compound, case, functional, remark, result
amorphous oxide of Ga and Zn in the atomic ratio 5:1, "Ga atom (bonded to 4 O; 3.61 Å from the defect) at an O vacancy (charge 0; the missing O was bonded to 2 Ga and 2 Zn; nearest metals Ga at 1.5 Å, Ga at 1.7 Å, Zn at 2.5 Å, Zn at 2.6 Å and Ga at 3.3 Å)", LAK on r²SCAN geometries, such values missed their lab check; a learned potential made the glass, ⁷¹Ga quadrupolar coupling constant C_Q 9.4 MHz
amorphous InGaZnO4 of low density (5.53 g/cm³), "Ga atom (bonded to 4 O; 3.10 Å from the defect) at an O vacancy holding one H (charge -1; as H on metal; the missing O was bonded to 1 In, 1 Ga and 1 Zn; nearest metals Ga at 1.8 Å, Zn at 1.9 Å, In at 2.6 Å, Ga at 2.8 Å and Ga at 3.4 Å)", HSE06 on r²SCAN geometries, "such values missed their lab check; a learned potential made the glass; metals trap two of the electrons, and in HSE06 such forms are almost never as stable as charge +1", ⁷¹Ga quadrupolar coupling constant C_Q 10.6 MHz
amorphous oxide of In and Ga in the atomic ratio 1:1, "Ga atom (bonded to 6 O at 1.88 to 2.17 Å), defect-free, melt-quenched sample 3", HSE06 on r²SCAN geometries, such values missed their lab check; a learned potential made the glass, ⁷¹Ga quadrupolar coupling constant C_Q 24.0 MHz
amorphous In-Ga-Zn oxide (In:Ga:Zn = 2:1:1), "Ga atom (bonded to 4 O at 1.84 to 1.89 Å), defect-free, quenched sample 1", r2SCAN meta-GGA, such values missed their lab check; a learned potential made the glass, ⁷¹Ga quadrupolar coupling constant C_Q 21.1 MHz; quadrupole asymmetry parameter η 0.15
amorphous Ga-Zn oxide (Ga:Zn = 1:2), "Ga atom (bonded to 4 O; 3.85 Å from the defect) at an O vacancy (charge 0; the missing O was bonded to 1 Ga and 2 Zn; nearest metals Zn at 1.4 Å, Ga at 1.5 Å, Zn at 2.2 Å, Ga at 3.2 Å and Ga at 3.5 Å)", HSE06 on r²SCAN geometries, such values missed their lab check; a learned potential made the glass, ⁷¹Ga quadrupolar coupling constant C_Q 22.1 MHz
"amorphous multicomponent oxide with In, Ga and Zn cations in a mole ratio of 4:2:3", "Ga atom (bonded to 4 O; 3.26 Å from the defect) at an O vacancy (charge 0; the missing O was bonded to 2 In and 1 Ga; nearest metals Ga at 1.6 Å, In at 1.8 Å, In at 1.9 Å, In at 3.1 Å and Ga at 3.3 Å)", LAK on r²SCAN geometries, such values missed their lab check; a learned potential made the glass, ⁷¹Ga quadrupolar coupling constant C_Q -15.4 MHz
amorphous Ga2O3, "Ga atom (bonded to 4 O at 1.83 to 1.85 Å), defect-free, quenched sample 2", HSE06 on r²SCAN geometries, such values missed their lab check; a learned potential made the glass, ⁷¹Ga quadrupolar coupling constant C_Q 13.3 MHz
amorphous oxide of In and Ga in the atomic ratio 1:2, "Ga atom (bonded to 5 O at 1.87 to 2.10 Å), defect-free, melt-quenched sample 1", LAK on r²SCAN geometries, such values missed their lab check; a learned potential made the glass, ⁷¹Ga quadrupolar coupling constant C_Q -23.3 MHz